AlTlPAs [I4₁md] / PBEsol / reflectance at 589 nm 58.26 % / refractive index at 589 nm 3.620 / extinction coefficient at 589 nm 3.653 / refractive index at 193 nm 1.006 / extinction coefficient at 193 nm 2.521
Mn₈Pt [I4/mmm] / r²SCAN / reflectance at 589 nm 70.90 % / refractive index at 589 nm 3.961 / extinction coefficient at 589 nm 5.462 / refractive index at 193 nm 0.924 / extinction coefficient at 193 nm 2.159
Al₄CuCo₂Mo [R3̄m] / r²SCAN / reflectance at 589 nm 45.38 % / refractive index at 589 nm 2.561 / extinction coefficient at 589 nm 2.465 / refractive index at 193 nm 2.440 / extinction coefficient at 193 nm 2.213
AgCu2GaS4 [Pmn21] / PBEsol / reflectance at 589 nm 5.104 % / refractive index at 589 nm 1.477 / extinction coefficient at 589 nm 0.300 / refractive index at 193 nm 2.285 / extinction coefficient at 193 nm 1.551